compound & case & theory & remark & overall reaction energy per atom removed [eV] \\
\hline
adatom on Cu(111) & reaction Cu* + 2 HCl(g) + pyridine(g) → CuCl2(py)(g) + H2(g) (py = pyridine) at the added Cu atom (originally bonded to 3 Cu), 1.37 nm² slab cell & r2SCAN+rVV10 & not checked against measurements & -0.97 \\
bare bixbyite In2O3(111) surface & reaction In* + 3 H(Me2amd)(g) → In vacancy holding 3 H + In(Me2amd)3(g) (Me2amd = N,N'-dimethylacetamidinate) at a top In atom (originally bonded to 5 O), 1.78 nm² slab cell & HSE06-D3(BJ)//r2SCAN+rVV10 & r2SCAN+rVV10 missed its lab check on which materials etch & -0.05 \\
fluorinated (-111) surface of monoclinic HfO2 with 18.3 F atoms per nm² & reaction Hf* + 4 F* + 3 HCl(g) → Hf vacancy + HfFCl3(g) + 3 HF(g) at a top Hf atom (originally bonded to already come out onto the surface, 6.3 Å from its site, and has 6 F), rebuilt surface structure, A_cell = 1.31 nm² & r2SCAN+rVV10 & this method missed its lab check on which materials etch; the surface has many rebuilt forms, and lower ones may exist; the surface is metastable, as it has a lower form & 3.41 \\
(100) HfF4 & reaction Hf* + 4 F* + 2 SiCl4(g) → Hf vacancy + HfF2Cl2(g) + 2 SiFCl3(g) at a top Hf atom (originally bonded to 6 F), 1.52 nm² slab cell & RPBE//r2SCAN+rVV10 & r2SCAN+rVV10 missed its lab check on which materials etch & 0.31 \\